Simulation summary

| Crystal | Space group | Theory | Result |
|---|---|---|---|
| trigonal KIrZnH6 | P312 | r2SCAN shifted to the HSE06 gap + spin-orbit coupling | ordinary index n_o at 589 nm (E ⊥ c) 2.03; refractive index for 589 nm light polarised parallel to the c-axis 1.84 |
| triclinic NaAu(CN3S2)2·3H2O | P-1 | r2SCAN+rVV10 shifted to the HSE06 gap | index of refraction at 3° to the a-axis for a wavelength of 589 nm 1.85; n at 589 nm along the indicatrix axis 6° from the crystallographic c axis 2.14; refractive index n along b* at 589 nm 2.26 |
| trigonal CsDySnBr6 | P312 | r2SCAN+rVV10 shifted to the HSE06 gap | ordinary index n_o at 589 nm (E ⊥ c) 1.96; refractive index for 589 nm light polarised parallel to the c-axis 1.90 |
| monoclinic Cs2SrCeSe4 | P2/m | r2SCAN+rVV10 shifted to the HSE06 gap | n at 589 nm along the indicatrix axis 39° from the crystallographic c axis 2.34; b-axis refractive index at 589 nm 2.71; index of refraction at 22° to the a-axis for a wavelength of 589 nm 2.74 |
| trigonal Ba3PbSn2O9 | P-3m1 | r2SCAN shifted to the HSE06 gap | ordinary index n_o at 589 nm (E ⊥ c) 2.29; refractive index for 589 nm light polarised parallel to the c-axis 2.28 |
| tetragonal CaPbZn2F8 | I-4 | r2SCAN shifted to the HSE06 gap + spin-orbit coupling | ordinary index n_o at 589 nm (E ⊥ c) 1.62; refractive index for 589 nm light polarised parallel to the c-axis 1.61 |
| monoclinic Sc2VO5 | C2 | r2SCAN+U shifted to the HSE06 gap | index of refraction at 40° to the a-axis for a wavelength of 589 nm 2.20; n at 589 nm along the indicatrix axis 40° from the crystallographic c axis 2.27; b-axis refractive index at 589 nm 2.31 |
| BiSAt | P21/m | r2SCAN+rVV10 shifted to the HSE06 gap | n at 589 nm along the indicatrix axis 37° from the crystallographic c axis 3.31; index of refraction at 31° to the a-axis for a wavelength of 589 nm 3.72; b-axis refractive index at 589 nm 4.06 |
| monoclinic K2Nb3Br9 | C2/m | r2SCAN+rVV10 shifted to the HSE06 gap | n(589 nm, E ⊥ ab) 2.13; b-axis refractive index at 589 nm 2.17; refractive index n along [100] at λ = 589 nm 2.25 |
| monoclinic K2Li2ZrO4 | C2/m | r2SCAN shifted to the HSE06 gap | refractive index for 589 nm light polarised parallel to the c-axis 1.77; b-axis refractive index at 589 nm 1.83; n(589 nm) for E ⊥ bc 1.84 |
| RbLiBaF4 | Cmcm | r2SCAN shifted to the HSE06 gap | refractive index n along [100] at λ = 589 nm 1.51; b-axis refractive index at 589 nm 1.52; refractive index for 589 nm light polarised parallel to the c-axis 1.51 |
| C12H6F2N2O4Zn | Fdd2 | r2SCAN+rVV10 shifted to the HSE06 gap | refractive index n along [100] at λ = 589 nm 1.76; b-axis refractive index at 589 nm 1.85; refractive index for 589 nm light polarised parallel to the c-axis 1.63 |
| monoclinic RaMn(PO4)2 | C2/m | r2SCAN+U shifted to the HSE06 gap | index of refraction at 38° to the a-axis for a wavelength of 589 nm 1.91; real part of the refractive index at 589 nm with the electric field 45° off the b axis 1.97; refractive index n for 589 nm light polarised in a different direction, also at 45° to [010] 1.97 |
| tetragonal AcScO2S | P4mm | r2SCAN shifted to the HSE06 gap | ordinary index n_o at 589 nm (E ⊥ c) 2.15; refractive index for 589 nm light polarised parallel to the c-axis 2.19 |
| tetragonal Cs2KTaPo4 | I-42m | r2SCAN+rVV10 shifted to the HSE06 gap | ordinary index n_o at 589 nm (E ⊥ c) 2.94; refractive index for 589 nm light polarised parallel to the c-axis 2.99 |
| monoclinic AgAlGe2O6 | C2/c | r2SCAN shifted to the HSE06 gap | refractive index n along [100] at λ = 589 nm 1.72; b-axis refractive index at 589 nm 1.74; n(589 nm, E ⊥ ab) 1.74 |
| monoclinic Rb2CeAc2O6 | C2/m | r2SCAN shifted to the HSE06 gap | refractive index at 589 nm nearly normal to the ab plane 1.73; index of refraction at 3° to the a-axis for a wavelength of 589 nm 1.87; b-axis refractive index at 589 nm 1.87 |
| orthorhombic CrPS3 | Pnma | r2SCAN+rVV10 shifted to the HSE06 gap | refractive index n along [100] at λ = 589 nm 3.25; b-axis refractive index at 589 nm 3.49; refractive index for 589 nm light polarised parallel to the c-axis 3.15 |
| orthorhombic TeS7Cl2 | Pnma | r2SCAN+rVV10 shifted to the HSE06 gap | refractive index n along [100] at λ = 589 nm 2.27; b-axis refractive index at 589 nm 2.59; refractive index for 589 nm light polarised parallel to the c-axis 2.75 |
| orthorhombic BiCl2F | Immm | r2SCAN+rVV10 shifted to the HSE06 gap | refractive index n along [100] at λ = 589 nm 2.29; b-axis refractive index at 589 nm 1.86; refractive index for 589 nm light polarised parallel to the c-axis 2.14 |
| trigonal Ta3SBr4Cl3 | P3m1 | r2SCAN+rVV10 shifted to the HSE06 gap | ordinary index n_o at 589 nm (E ⊥ c) 2.12; refractive index for 589 nm light polarised parallel to the c-axis 2.43 |
| Li2RuCdH6 | Cm | r2SCAN shifted to the HSE06 gap | real part of the refractive index at 589 nm with the electric field 28° off the b axis 1.78; index of refraction at 33° to the a-axis for a wavelength of 589 nm 1.78; n at 589 nm along the indicatrix axis 3° from the crystallographic c axis 2.07 |
| trigonal LaCrUO6 | P-31c | r2SCAN+U shifted to the HSE06 gap | ordinary index n_o at 589 nm (E ⊥ c) 2.18; refractive index for 589 nm light polarised parallel to the c-axis 2.04 |
| K2(O2)Cl | I4/mmm | r2SCAN shifted to the HSE06 gap | ordinary index n_o at 589 nm (E ⊥ c) 1.51; refractive index for 589 nm light polarised parallel to the c-axis 1.63 |
| monoclinic Ag3TaBr2Cl6 | C2/m | r2SCAN+rVV10 shifted to the HSE06 gap | refractive index for 589 nm light polarised parallel to the c-axis 2.30; b-axis refractive index at 589 nm 2.60; n(589 nm) for E ⊥ bc 2.92 |
| RbPmF4 | Pnma | r2SCAN shifted to the HSE06 gap | refractive index n along [100] at λ = 589 nm 1.53; b-axis refractive index at 589 nm 1.54; refractive index for 589 nm light polarised parallel to the c-axis 1.54 |
| trigonal Mn2PdO6 | P-31m | r2SCAN+U+rVV10 shifted to the HSE06 gap | ordinary index n_o at 589 nm (E ⊥ c) 3.02; refractive index for 589 nm light polarised parallel to the c-axis 2.30 |
| trigonal CsRb2Bi2Br9 | P-3m1 | r2SCAN shifted to the HSE06 gap + spin-orbit coupling | ordinary index n_o at 589 nm (E ⊥ c) 2.36; refractive index for 589 nm light polarised parallel to the c-axis 2.39 |
| monoclinic Cr3Am(BO3)4 | C2 | r2SCAN+U shifted to the HSE06 gap | index of refraction at 43° to the a-axis for a wavelength of 589 nm 1.85; n at 589 nm along the indicatrix axis 21° from the crystallographic c axis 1.93; b-axis refractive index at 589 nm 1.94 |
| C15H10BrClO | P-1 | r2SCAN+rVV10 shifted to the HSE06 gap | real part of the refractive index at 589 nm with the electric field 14° off the b axis 1.63; index of refraction at 23° to the a-axis for a wavelength of 589 nm 1.95; n at 589 nm along the indicatrix axis 33° from the crystallographic c axis 2.50 |
| trigonal TlHgScF6 | P312 | r2SCAN shifted to the HSE06 gap | ordinary index n_o at 589 nm (E ⊥ c) 1.65; refractive index for 589 nm light polarised parallel to the c-axis 1.62 |
| Ba(OH)F | Pmn21 | r2SCAN shifted to the HSE06 gap | refractive index n along [100] at λ = 589 nm 1.56; b-axis refractive index at 589 nm 1.55; refractive index for 589 nm light polarised parallel to the c-axis 1.54 |